Task: estimate the hybrid DFT (HSE06) result for the (001) surface of Hf2CuGe (P21/m) (14.0 Å film).
Answer: density of states within about 0.2 eV of the Fermi level 0.545 states/eV per atom

Task: estimate the r2SCAN+SOC result for a germanium substitutional on silicon in NSi3Zr5 (P63/mcm, no. 193) (1 out of 12).
Answer: density of states within about 0.4 eV of the Fermi level 0.412 states/eV per atom

Q: What does v2-sregTM give for CaGa5Sc4(110) surface (P4/mmm, no. 123) (slab thickness = 9.5 Å)?
A: The calculated band gap is 0.0 eV.

Q: What does PET-OMAD-S (machine-learned potential) give for Zr3Pt3AlGa2 (Amm2)?
A: The volume is 17 Å³ per atom.

Q: What does DFT (r2SCAN) give for a boron substitutional on carbon (next to 4 Si) in C5Si4Ti (Imm2, no. 44) (1 out of 25)?
A: The substitution energy is 2.4 eV.

Task: estimate the hybrid DFT (HSE06) result for a neutral indium vacancy (next to 3 N) in As2Ga3In3N4 (Cm, no. 8) (36-site supercell, all Δμ = 0 relative to the elemental phases) (remark: doubtful: it includes the strain energy of another functional's geometry).
Answer: formation energy 3.4 eV

Q: What does DFT (r2SCAN) give for CrNbRuTa(110) surface (P4mm, no. 99) (slab thickness = 4.4 Å)?
A: The calculated band gap is 0.0 eV.

Task: estimate the GAM result for CHf3N2Nb(010) surface (Imm2, no. 44) (slab thickness = 9.0 Å).
Answer: density of states within about 0.2 eV of the Fermi level 0.537 states/eV per atom

Q: What does MACE-MPA-0 (machine-learned potential) give for B4NiPd7 (Cm, no. 8)?
A: The volume is 13 Å³ per atom.

Q: What does DFT (r2SCAN) give for a neutral As vacancy in GaB2As2Sb (Cm) (30-atom cell) (remark: doubtful: a label or description may not fit the structure that was computed)?
A: The density of states within about 0.4 eV of the Fermi level is 0.143 states/eV per atom.

Task: estimate the r2SCAN+rVV10 result for Ge substituting for Ga (site 3 of 4) in Ga4TeSe3 (Pmn21) (1 in 16) (remark: doubtful).
Answer: net spin moment of the cell 0.339 μB and largest spin moment on one atom 0.064 μB

Task: estimate the DFT (r2SCAN) result for the (100) surface of La2Sc2Ge2N (I4/mmm) (4.4 Å film).
Answer: surface energy 1.3 J/m²

Q: What does DFT (r2SCAN) give for a neutral iridium vacancy in In5Ir (I4/mcm, no. 140) (periodic cell with 24 atoms)?
A: The mean outward shift of the defect site's first shell of neighbours is -0.001 Å and the largest shift of a host atom is 0.144 Å.

Task: estimate the DFT (r2SCAN) result for an aluminum substitutional on zinc in CaF5Zn (C2/c, no. 15) (1 out of 4).
Answer: substitution energy -8.2 eV

Q: What does DFT (PBEsol) give for a cobalt substitutional on molybdenum in scheelite-type strontium molybdate(VI) (with 12.5% cobalt)?
A: The calculated widest gap near the Fermi level is 1.371 eV and the calculated gap between filled and empty levels is 0.000 eV.

Q: What does DFT (r2SCAN) give for the (0001) surface of Rh (R-3m) (13.1 Å film)?
A: The density of states within about 0.2 eV of the Fermi level is 1.654 states/eV per atom.

Task: estimate the DFT (r2SCAN) result for CuIr2Pd (F222, no. 22).
Answer: volume 14 Å³ per atom

Q: What does rev-vdW-DF2 give for Ni substituting for Ti in half-Heusler TiPtGe (F-43m) (1 in 8) (remark: doubtful: the moment doesn't fit the electron count, so bands are partly filled on this k-mesh)?
A: The net spin moment of the cell is 1.552 μB and the largest spin moment on one atom is 0.782 μB.

Q: What does DFT (PBEsol) give for Y2LuAlN (P4/mmm)?
A: The density of states within about 0.4 eV of the Fermi level is 0.390 states/eV per atom and the energy of mixing from Y3AlN and Lu3AlN in the Pm-3m structure is 4.821 meV/atom.

Task: estimate the HISS result for the (010) surface of Pb2SeTe (C2/m) (17.8 Å film).
Answer: electron affinity 3.8 eV

Q: What does DFT (r2SCAN) give for FeRuSnZr(110) surface (F-43m, no. 216) (slab thickness = 8.9 Å)?
A: The magnetic moment is 0.6 μB per atom.

Task: estimate the optB88-vdW result for CaPd4In2 (P42/mnm) (remark: doubtful: it includes the strain energy of another functional's geometry).
Answer: formation energy -0.5 eV per atom

Task: estimate the HSE03 result for HfN4TiZr2 (P3m1, no. 156).
Answer: density of states within about 0.4 eV of the Fermi level 0.240 states/eV per atom

Task: estimate the r2SCAN+SOC result for Ba2Zr2O5 (P4/mmm).
Answer: calculated widest gap near the Fermi level 2.064 eV and calculated gap between filled and empty levels 0.000 eV